HSE06 ΔSCF on r2SCAN+rVV10 geometries predicts that an N atom (in C12H34N4Zr; bonded to H, 2 C and Zr) of reacted Zr(NEtMe)4 (turned into C12H34N4Zr (with H2 from the slab, on O)) on a-SiO₂ functionalized with OH at 4.1 groups/nm² (surface coverage 0.69 nm⁻²) (remark: its lab check passed, but had no case like this; one small patch, and a learned potential made the glass; the surface is metastable, as it has a lower form; other products may be lower) has a N 1s core-level binding energy (CLBE, from the surface's pre-adsorption vacuum level, aligned to one measured peak) of 406.16 eV.

PBEsol ΔSCF on r2SCAN+rVV10 geometries predicts that a surface N atom (bonded to 2 H and Si, and to B of the adsorbate; 0.9 Å below the adsorbate-free surface's top heavy atom) beside reacted B2H6 (rearranged) on amorphous Si₃N₄ (NH₂: 4.3 nm⁻², NH: 4.3 nm⁻²) (surface coverage 0.86 nm⁻²) (remark: its lab check passed, but had no case like this; one small patch, and a learned potential made the glass; the surface is metastable, as it has a lower form; other products may be lower) has a N 1s core-level binding energy (CLBE, from the surface's pre-adsorption vacuum level, aligned to one measured peak) of 403.98 eV and a N 1s binding energy shift relative to the substrate peak of 2.81 eV.